* otherwise H-covered 4H-SiC(000-1), reaction SiHCl(g) → SiHCl* (addition to dangling bonds; the Si atom bridges the two sites) at two neighbouring top atoms (bare C and bare C), A = 0.98 nm² per surface cell: RPBE//r2SCAN+rVV10 (remark: not checked against measurements; one of the step's bonds has already formed) precursor-state adsorption energy before reaction (negative = bound) -2.29 eV
* Si(001) 2x1 (rest of the surface covered with Cl), reaction C2H4(g) → C2H4* (addition to dangling bonds; one C atom bonds to each site) at the two atoms of one dimer (bare Si and bare Si), in-plane supercell area of 2.36 nm²: HSE06-D3(BJ)//r2SCAN+rVV10 with a ωB97M-V cluster correction (remark: not checked against measurements) energy of adsorption of the unreacted species (exothermic taken as negative) -0.98 eV, reaction energy ΔE_r with respect to the isolated reactants -2.65 eV
* Ge(100)-(2×1) surface with every surface dimer terminated by one Cl per atom, etch step Cl2(g) → Cl (held as an anion, near the surface but with no covalent bond to it) + Cl (on the site's own Ge and its neighbour Ge), with the surface's Ge-Ge parted (the first reaction of Cl2 near the Ge-Ge back bond of (*Ge)2(*GeCl)GeCl), surface area of 1.28 nm² per cell: RPBE//r2SCAN+rVV10 (remark: not checked against measurements) adsorption energy of the unreacted molecule (negative = exothermic) 0.13 eV, reaction energy referenced to the separated reactants 0.76 eV
* hydroxylated α-cristobalite SiO2(101) with 4.9 single silanols per nm², reaction O-WF5* + H2O2 → O-WF4(OOH)* + HF (co-reactant's ligand exchange; following O-H* + WF6 → O-WF5* + HF; the grafted W is bonded to one O of the surface), A = 1.63 nm² per surface cell: HSE06-D3(BJ)//r2SCAN+rVV10 (remark: not checked against measurements) precursor-state adsorption energy before reaction (negative = bound) -0.73 eV, reaction energy ΔE, separated reactants → separated products 0.31 eV, reaction energy at the most stable site found, from separated reactants to separated products -0.05 eV, energy of the adsorbed products relative to the separated reactants, before desorption 0.29 eV, E_des of the gaseous product 0.02 eV
* Cl-covered Si(001)-2×1, with one Ge atom just under the site, reaction SiCl2(g) + Cl* → SiCl3* (insertion in a surface bond) at a surface Si atom, 2.36 nm² cell: r2SCAN+rVV10 (remark: not checked against measurements) precursor-state adsorption energy before reaction (negative = bound) -0.28 eV, energy of reaction, from isolated reactants to product -1.68 eV
* AlN(0001), with three F for every four top Al atoms, etch step *AlF2 + HF(g) → *AlF2-F + H (on 1 N) (HF splitting its H-F bond), simulation cell of 1.00 nm²: HSE06-D3(BJ)//r2SCAN+rVV10 (remark: not checked against measurements; the polar slab has an unscreened field) adsorption energy of the pre-reaction complex (negative if exothermic) -1.62 eV
* Ir(111), with a quarter layer of O in fcc hollows (2×2), etch step HBr(g) → Br (on 1 Ir) + H (on 1 O) (HBr splitting its H-Br bond, starting over Ir and O), surface area of 1.02 nm² per cell: r2SCAN+rVV10 (remark: not checked against measurements) adsorption energy of the unreacted molecule (negative = exothermic) -0.76 eV, reaction energy referenced to the separated reactants -1.45 eV
* amorphous HfO2 surface with an F coverage of 6.7 nm⁻², ligand transfer F* + Al(C2H5)3 → C2H5* + AlF(C2H5)2, which hands C2H5 to a top Hf atom (originally bonded to 5 F and 1 O), surface area of 1.19 nm² per cell: RPBE//r2SCAN+rVV10 (remark: not checked against measurements; one patch of a glass that a learned potential made; the surface is metastable, as it has a lower form) adsorption energy of the unreacted molecule (negative = exothermic) 0.12 eV, overall reaction energy, separated reactants to separated products 0.27 eV, ΔE from separated reactants to adsorbed products, prior to desorption -0.24 eV, desorption energy (E_des) of the gas-phase product 0.51 eV